At the r2SCAN level, monoclinic TaPO₅ (C2/c) (on the lattice of VPO5) shows a mean distance to the nearest neighbour of 1.614 Å and a mean distance from the Ta site to its 6 nearest neighbours of 1.936 Å.
According to PBE, Co2Ni3Si10 (C2/m) (+2% biaxial strain in the (001) plane, other dimensions held) has a mean distance to the nearest neighbour of 2.343 Å, a shortest distance from Ni to its first shell of neighbours of 2.354 Å and a longest distance from Ni to its first shell of neighbours of 2.413 Å.
According to PBEsol, cubic Sr₂MgOsO₆ (Fm-3m) (+2.25% shear strain between [110] and [001]) has a mean distance to the nearest neighbour of 2.094 Å, a shortest distance from Mg to its first shell of neighbours of 2.015 Å and a longest distance from Mg to its first shell of neighbours of 2.015 Å.
According to PBE, trigonal YAlP₂ (P3m1) (on the lattice of InAlP2) has a mean distance to the nearest neighbour of 2.393 Å and a mean distance from the Y site to its 4 nearest neighbours of 2.595 Å.
According to PBEsol, tetragonal Rb₂MgF₄ (I4/mmm) (on the lattice of K2MgF4) has a mean distance to the nearest neighbour of 2.156 Å and a mean distance from the Rb site to its 9 nearest neighbours of 2.778 Å.
According to PBE, Zr2HfCN2 (I4/mmm) (on the lattice of Ti2HfCN2) has a mean distance to the nearest neighbour of 2.164 Å and a mean distance from the Zr site to its 6 nearest neighbours of 2.203 Å.
According to PBE, monoclinic copper diphosphide (CuP₂) (P2₁/c) (+1.5% shear strain between [010] and [001]) has a mean distance to the nearest neighbour of 2.229 Å, a shortest distance from P to its first shell of neighbours of 2.206 Å and a longest distance from P to its first shell of neighbours of 2.508 Å.
At the PBEsol level, titanium(IV) oxide-II (-1.5% uniaxial strain along [001], other dimensions held) shows a mean distance to the nearest neighbour of 1.859 Å, a shortest distance from Ti to its first shell of neighbours of 1.859 Å and a longest distance from Ti to its first shell of neighbours of 2.083 Å.
According to r2SCAN, 4H-metallic silver (+1.5% shear strain between [0001] and [11-20]) has a mean distance to the nearest neighbour of 2.887 Å, a shortest distance from Ag to its first shell of neighbours of 2.887 Å and a longest distance from Ag to its first shell of neighbours of 2.923 Å.
According to PBE, trigonal rubidium hexafluorostannate(IV) (Rb₂SnF₆) (P-3m1) (on the lattice of Rb2GeF6) has a mean distance to the nearest neighbour of 2.208 Å and a mean distance from the Sn site to its 6 nearest neighbours of 2.002 Å.
According to PBEsol, a sheet of ZrSe2 (+2.4% uniaxial strain along a shortest lattice vector) has a mean distance to the nearest neighbour of 2.669 Å, a height between the outermost atoms of 3.125 Å, a shortest distance from Zr to its first shell of neighbours of 2.669 Å, a longest distance from Zr to its first shell of neighbours of 2.688 Å and a transverse strain in the plane of -0.498 %.
At the PBE level, ferroelectric orthorhombic hafnium(IV) oxide (remark: doubtful) shows a mean distance to the nearest neighbour of 2.068 Å.
According to r2SCAN, a two-dimensional structure of NbWS₄ (+0.8% biaxial strain in its plane) has a mean distance to the nearest neighbour of 2.428 Å, a height between the outermost atoms of 3.102 Å, a shortest distance from W to its first shell of neighbours of 2.415 Å and a longest distance from W to its first shell of neighbours of 2.431 Å.
According to PBE, rhombohedral ordered Mg₀.₂₅Cd₀.₁₂₅Zn₀.₆₂₅Se (R3m) (on the lattice of Mg2CdZn5S8) has a mean distance to the nearest neighbour of 2.393 Å and a mean distance from the Se site to its 4 nearest neighbours of 2.414 Å.
According to PBEsol, tetragonal ordered In₀.₂₅Ga₀.₂₅Al₀.₅N (P-42m) (+6.75% shear strain between [110] and [001]) has a mean distance to the nearest neighbour of 1.930 Å, a shortest distance from Al to its first shell of neighbours of 1.893 Å and a longest distance from Al to its first shell of neighbours of 1.937 Å.
At the PBE level, AuGaSe2 (P3m1) (on the lattice of AuInSe2) shows a mean distance to the nearest neighbour of 2.551 Å and a mean distance from the Ga site to its 4 nearest neighbours of 2.629 Å.